According to G0W0@ωB97X-D3(BJ)//ωB97X-D3(BJ), gaseous H2SO4 (name: sulfuric acid) (remark: not checked against measurements) has a binding energy of occupied level 9 (counted from the highest, with levels of like energy grouped) of 21.1 eV, a binding energy of occupied level 10 (counted from the highest, with levels of like energy grouped) of 23.0 eV, a binding energy of occupied level 11 (counted from the highest, with levels of like energy grouped) of 32.5 eV, a binding energy of occupied level 12 (counted from the highest, with levels of like energy grouped) of 33.2 eV, a binding energy of occupied level 13 (counted from the highest, with levels of like energy grouped) of 34.0 eV and a binding energy of occupied level 14 (counted from the highest, with levels of like energy grouped) of 37.0 eV.

According to r²SCAN+rVV10//rev-vdW-DF2, SiHI* → SiI* + H* on Si-terminated HfSi(210) (b < c < a) (remark: not checked against measurements) has a reaction energy (each species adsorbed separately) of 0.30 eV.

According to DD-PBE0 on HSE06 geometries, an O$_{\mathrm{N}}$-B$_{\mathrm{Si}}$ pair in sinoite (disilicon dinitride oxide) (charge -1, spin 1/2, about C1 symmetry, nucleus: Si with 1 O at 1.65 Å and 3 N at 1.69 to 1.75 Å, 3.07 Å from the atom with the most spin) (remark: this charge is never the stable one) has a net spin on the atom (in its Voronoi cell) of 0.037 electrons.

At the r²SCAN + T-matrix and Boltzmann transport level, the point defect Br$_{\mathrm{O}}$ in beta-gallia (space group C2/m) (O site (CN = 3, two octahedral Ga neighbors), defect charge +1, carrier scattering of phonons excluded, mean over crystal directions) (remark: this method missed its lab check on dopants that give free carriers; the defect's scattering is probably a little low) shows a threshold defect concentration (lowering the lattice thermal conductivity at 300 K by 10%) of 4.2e+19 cm⁻³ and a threshold defect concentration (lowering the lattice thermal conductivity at 300 K by 50%) of 7.7e+20 cm⁻³.

According to HSE06, wz-Zn$_{0.67}$Mg$_{0.33}$O with Sc and compensating vacancies on 12.5% and 6.25% of the cation lattice sites, respectively (relaxed lattice parameters and positions (zero stress), one Zn$_{23}$Mg$_{16}$Sc$_{6}$O$_{48}$ SQS, no configurational averaging) (remark: not checked against measurements) has a static permittivity perpendicular to c (at fixed strain) of 7.39 and a static permittivity along c (at fixed strain) of 10.98.

At the HSE06 level, the point defect Mo$_{\mathrm{Ti}}$ in rhombohedral barium titanium oxide (space group R3m) (remark: less sure for a partly filled d or f shell; the host's gap is unsure) shows a transition level above valence band (+2/+1) of 2.60 eV and a transition level below conduction band (+2/+1) of 1.56 eV.

At the harmonic transition-state theory on RPBE//rev-vdW-DF2 level, the reaction H2* → 2 H* on Ni/Si-terminated NiSi(111) precovered with 1.9 (EtCp) per nm² (1.54 nm² cell) shows a log10 of the forward rate constant in s⁻¹ (200 °C) of 8.2, a log10 of the forward rate constant in s⁻¹ (300 °C) of 8.6, a log10 of the forward rate constant in s⁻¹ (400 °C) of 8.8 and a log10 of the backward rate constant in s⁻¹ (300 °C, per site at unit coverages) of 1.3.

According to PBEsol, the antipolar Pbca polymorph of Hf$_{0.5}$Zr$_{0.5}$O$_{2}$ containing 6.25% yttrium in its cation sublattice and 3.12% hydrogen in its anion sublattice (relaxed lattice parameters and positions (zero stress), one Hf$_{15}$Zr$_{15}$Y$_{2}$O$_{62}$H$_{2}$ SQS, no configurational averaging) (remark: not checked against measurements) has a shortest edge of the pseudocubic cell of 5.020 Å, a middle edge of the pseudocubic cell of 5.078 Å and a longest edge of the pseudocubic cell of 5.241 Å.

According to r²SCAN+rVV10, an As dangling bond (backed by one Al, one Ga and one In) near the interface of Al2O3 on As-terminated In0.5Ga0.5As(001) (1.0 Å into the In0.5Ga0.5As from interface 2, the lower As-terminated (001) face of In0.5Ga0.5As against Al2O3, total charge 0, reaction: As-H + HCl → As-Cl + H2) (remark: one path at one site in one model; an end point may not be fully relaxed; more than one step, with one saddle converged; the path dips below its end; not checked against measurements) has a reverse barrier of 0.78 eV.

According to optB88-vdW//rev-vdW-DF2, the reaction Ru(C6H6)(chd)* → Ru(cyclo[CCHCHCHCHCH])(chd)* + H* on Ru(10-15) precovered with 1.2 chd per nm² (1.69 nm² cell, chd: 1,3-cyclohexadiene) (remark: the same calculation in rev-vdW-DF2 missed its lab check on clean surfaces' barriers; an adsorbate's ring lies on the surface, and has nearly left its metal) has an activation barrier from the adsorbed reactant of 0.78 eV.

At the binary-encounter-Bethe (BEB) theory on G0W0 levels//ωB97X-D3(BJ) level, gaseous SiFClBr (name: bromochlorofluorosilyl radical) (remark: not checked against measurements) shows a total electron-impact ionization cross section at 70 eV of 11.1 Å², a total electron-impact ionization cross section at 100 eV of 10.7 Å², a total electron-impact ionization cross section at 200 eV of 8.39 Å², a total electron-impact ionization cross section at 500 eV of 4.89 Å² and a total electron-impact ionization cross section at 1000 eV of 2.96 Å².

According to PBEsol on r²SCAN geometries, Be migration by the vacancy mechanism in RuSi (space group Pm-3m) (on Ru's site, paired with a vacancy of Ru) (remark: not checked against measurements) has a solute-vacancy binding energy (positive if they attract) of 0.11 eV.